DFT results

When RuCo2NiIrAl5 in Amm2 is calculated with DFT-LDA, the mean density of states in a window of roughly ±0.2 eV centred on EF is 0.402 states/eV per atom and the maximum local spin moment is 0.000 μ_B.
We ran GGA-PBEsol on niobium carbide (NbC) in F-43m and found that its mean density of states in a window of roughly ±0.2 eV centred on EF is 0.493 states/eV per atom, its Fermi velocity averaged over the Fermi surface is 5.429 10⁵ m/s, its VRH shear modulus G is 67.51 GPa, its Young's modulus (Voigt–Reuss–Hill average) is 183.7 GPa, its E − E_rocksalt is 668.0 meV atom⁻¹ and its Poisson's ratio νH in the Hill approximation is 0.360. Experimentally, NbC (Fm-3m) has a shear modulus of 167 GPa (average shear modulus) and a Young's modulus of 580 GPa. Experimentally, NbC (fcc, Fm-3m) has a Poisson's ratio of 0.21.
We ran LAK on VTaSiC3 in P3m1 (+0.5% uniaxial strain along [1-100]) and found that its mean density of states in a window of roughly ±0.2 eV centred on EF is 0.412 states/eV per atom.
We ran TM on intermetallic LaAuGa2Al4 in P4/mmm and found that its mean density of states in a window of roughly ±0.2 eV centred on EF is 0.247 states/eV per atom.
When strontium phosphide (SrP) in Fm-3m is calculated with GGA-PBEsol, the mean density of states in a window of roughly ±0.2 eV centred on EF is 1.496 states/eV per atom, the Fermi velocity averaged over the Fermi surface is 3.328 10⁵ m/s and the energy per atom referenced to the C2/m structure is 230.9 meV atom⁻¹.
We ran PBEsol+D3(BJ) on CdAg3 in Pm-3m and found that its mean density of states in a window of roughly ±0.2 eV centred on EF is 0.274 states/eV per atom and its Fermi velocity averaged over the Fermi surface is 12.60 10⁵ m/s.
When lithium calcium ruthenium oxide (LiCa2RuO6) in I4/m is calculated with N12, the mean density of states in a window of roughly ±0.2 eV centred on EF is 0.446 states/eV per atom, the electron spin polarization in an energy window around EF is 51.90 % and the maximum local spin moment is 0.497 μ_B.
We ran r²SCAN on ZrMoCN in R3m (external pressure of 6 GPa) and found that its mean density of states in a window of roughly ±0.2 eV centred on EF is 0.355 states/eV per atom and its Fermi velocity averaged over the Fermi surface is 5.182 10⁵ m/s.
When intermetallic Ti3MoIr4 in R-3m is calculated with r²SCAN, the mean density of states in a window of roughly ±0.2 eV centred on EF is 0.694 states/eV per atom.
When V2CrS4Se2 in P3m1 is calculated with r²SCAN+rVV10, the mean density of states in a window of roughly ±0.2 eV centred on EF is 0.342 states/eV per atom, the electron spin polarization in an energy window around EF is 24.39 % and the maximum local spin moment is 2.465 μ_B.
We ran DFT-LDA on intermetallic MgGa6Al in P4/mmm and found that its mean density of states in a window of roughly ±0.2 eV centred on EF is 0.370 states/eV per atom.
When Au2Ag3NiIn2 in Amm2 is calculated with r²SCAN+rVV10, the mean density of states in a window of roughly ±0.2 eV centred on EF is 0.358 states/eV per atom.
We ran SCAN on intermetallic Ti4RuAu in P4/mmm and found that its mean density of states in a window of roughly ±0.2 eV centred on EF is 0.576 states/eV per atom.
When VPd3 in P63/mmc (+1.5% biaxial strain in the (0001) plane) is calculated with GGA-PBEsol, the mean density of states in a window of roughly ±0.2 eV centred on EF is 0.859 states/eV per atom, the electron spin polarization in an energy window around EF is 66.89 %, the maximum local spin moment is 0.985 μ_B, the magnetocrystalline anisotropy energy (positive for an easy axis) is -0.116 meV atom⁻¹, the MAE per unit volume (positive for easy-axis anisotropy) is -1.295 MJ/m³ and the orbital magnetic moment μL of the most magnetic species is -0.002 μ_B.
We ran DFT-LDA on Ba4NiP in P2/m and found that its mean density of states in a window of roughly ±0.2 eV centred on EF is 0.584 states/eV per atom.
We ran HSE on intermetallic Cr7Sn in Pm-3 (in the Cr7Ge lattice) and found that its mean density of states in a window of roughly ±0.2 eV centred on EF is 0.531 states/eV per atom.
When yttrium iron oxide (YFeO3) in R-3c is calculated with GGA-PBEsol, the mean density of states in a window of roughly ±0.2 eV centred on EF is 0.678 states/eV per atom, the electron spin polarization in an energy window around EF is -66.79 % and the maximum local spin moment is 2.399 μ_B.
We ran DFT-LDA on Sn2VS3Te3 in P3m1 and found that its mean density of states in a window of roughly ±0.2 eV centred on EF is 0.609 states/eV per atom, its electron spin polarization in an energy window around EF is 45.11 % and its maximum local spin moment is 1.313 μ_B.
When titanium sulfide (Ti2S3) in R-3 (+3% [11-20] uniaxial strain, lateral dimensions fixed) is calculated with r²SCAN+D3(BJ)-ATM, the mean density of states in a window of roughly ±0.2 eV centred on EF is 0.610 states/eV per atom, the energy relative to the unstrained structure is 7.887 meV atom⁻¹ and the uniaxial stress σ (positive in tension) is 4.613 GPa.
We ran GGA-PBEsol on MnCo2Ge in Fm-3m (+1.6% biaxial strain in the (001) plane, other dimensions held) and found that its mean density of states in a window of roughly ±0.2 eV centred on EF is 0.332 states/eV per atom, its Fermi velocity averaged over the Fermi surface is 4.921 10⁵ m/s, its electron spin polarization in an energy window around EF is 95.44 %, its maximum local spin moment is 3.031 μ_B, its energy relative to the unstrained structure is 8.289 meV atom⁻¹ and its avg. in-plane stress (+ = tension) is 7.215 GPa. Measurements on unstrained MnCo2Ge (L21, Fm-3m) find an ordered moment of 3.6 μB (for Mn).
When InB2NSb2 in P3m1 (on the lattice of GaB2NSb2) is calculated with GGA-PBEsol, the mean density of states in a window of roughly ±0.2 eV centred on EF is 0.076 states/eV per atom, the VRH shear modulus G is 60.47 GPa, the Young's modulus (Voigt–Reuss–Hill average) is 158.9 GPa, the elastic stiffness constant C11 is 246.2 GPa, the elastic stiffness constant C12 is 97.43 GPa and the elastic stiffness constant C13 is 75.54 GPa.
We ran rev-vdW-DF2 on HfTi4N5 in Immm (+1% uniaxial strain along [010], other dimensions held) and found that its mean density of states in a window of roughly ±0.2 eV centred on EF is 0.420 states/eV per atom.
When intermetallic MoPt3 in Pm-3m ((001) in-plane biaxial strain of -0.75%) is calculated with HSE, the mean density of states in a window of roughly ±0.2 eV centred on EF is 0.539 states/eV per atom, the electron spin polarization in an energy window around EF is 72.66 % and the maximum local spin moment is 1.885 μ_B.
When molybdenum gallium oxide (MoGaO2) in R-3m is calculated with HSE, the mean density of states in a window of roughly ±0.2 eV centred on EF is 0.190 states/eV per atom and the Fermi velocity averaged over the Fermi surface is 9.103 10⁵ m/s.
We ran GGA-PBEsol on IrNi3Ge2Si2 in Pm (-1.2% uniaxial strain along [001]) and found that its mean density of states in a window of roughly ±0.2 eV centred on EF is 0.292 states/eV per atom, its energy relative to the unstrained structure is 0.944 meV atom⁻¹ and its uniaxial stress σ (positive in tension) is -1.898 GPa.
We ran r²SCAN on calcium indium oxide (Ca6In2O) in Fm-3m ((110) in-plane biaxial strain of +1%) and found that its mean density of states in a window of roughly ±0.2 eV centred on EF is 1.001 states/eV per atom, its energy relative to the unstrained structure is 1.323 meV atom⁻¹ and its avg. in-plane stress (+ = tension) is 0.777 GPa.
When tantalum titanium molybdenum silicide (Ta2TiMoSi4) in Pmm2 (-0.5% axial strain in the [010] direction) is calculated with r²SCAN, the mean density of states in a window of roughly ±0.2 eV centred on EF is 0.401 states/eV per atom, the energy relative to the unstrained structure is 0.269 meV atom⁻¹ and the uniaxial stress σ (positive in tension) is -1.011 GPa.
We ran HSE on hafnium silicide (HfSi) in P6_3/mmc and found that its mean density of states in a window of roughly ±0.2 eV centred on EF is 0.116 states/eV per atom.
When calcium lanthanum rhodium oxide (CaLa2RhO6) in R-3 is calculated with r²SCAN (remark: doubtful: the average over energy may be far from the value at the Fermi level itself, and can even change the other way), the mean density of states in a window of roughly ±0.2 eV centred on EF is 0.493 states/eV per atom.
We ran vdW-DF-cx on palladium chromium sulfide (PdCrS4) in P2/m and found that its mean density of states in a window of roughly ±0.2 eV centred on EF is 0.433 states/eV per atom, its electron spin polarization in an energy window around EF is 54.25 % and its maximum local spin moment is 2.508 μ_B.
When intermetallic InMn2Rh3 in P4/mmm (+1.6% [001] uniaxial strain, lateral dimensions fixed) is calculated with GGA-PBEsol, the mean density of states in a window of roughly ±0.2 eV centred on EF is 0.646 states/eV per atom, the electron spin polarization in an energy window around EF is 74.82 %, the maximum local spin moment is 3.441 μ_B, the magnetocrystalline anisotropy energy (positive for an easy axis) is 0.101 meV atom⁻¹, the MAE per unit volume (positive for easy-axis anisotropy) is 1.118 MJ/m³ and the orbital magnetic moment μL of the most magnetic species is 0.029 μ_B.
When Zr6CO2 in P-31m is calculated with r²SCAN, the mean density of states in a window of roughly ±0.2 eV centred on EF is 0.780 states/eV per atom, the VRH shear modulus G is 70.00 GPa, the Young's modulus (Voigt–Reuss–Hill average) is 184.2 GPa, the elastic stiffness constant C11 is 276.8 GPa, the elastic stiffness constant C12 is 117.7 GPa and the elastic stiffness constant C13 is 105.4 GPa.